Computed values

Task: estimate the DFT (PBE) result for neutral C_i in TiNbRu4Al2 (R-3m) (32-atom cell, from the pure elements).
Answer: formation energy E_f 1.28 eV

Task: estimate the DFT-LDA result for neutral In_Cu (site 2 of 2) in Cu3In2GaSe6 (P-4m2) (24-atom cell).
Answer: total magnetization of the cell 0.001 μ_B and largest on-site spin moment 0.000 μ_B

Q: What does PBE+D3 give for the (010) surface of SiSn (Imm2) (4.2 Å film, hydrogen-capped)?
A: The valence band maximum below the vacuum level is 4.24 eV.

Q: What does DFT (PBE) give for PbCdSSe (P3m1)?
A: The calculated direct band gap is 0.805 eV.

Task: estimate the DFT (PBEsol) result for the (100) facet of TiNbP2 (Imm2) (8.3 Å film).
Answer: WF 4.60 eV

Task: estimate the DFT (PBEsol) result for Cd_Al in a sheet of AlS (1 in 18) (remark: doubtful).
Answer: total magnetization of the cell 1 μ_B

Task: estimate the DFT (PBEsol) result for the (110) facet of Mn2ZnAl (P4/mmm) (3.8 Å film).
Answer: average DOS within approximately ±0.2 eV of the Fermi level 1.061 states/eV per atom, near-E_F spin polarization -47.33 % and largest on-site spin moment 3.182 μ_B

Task: estimate the rev-vdW-DF2 result for a two-dimensional (2D) nanosheet of Si3C5 (Cm) (2 layers).
Answer: cleaving energy 0.45 J/m2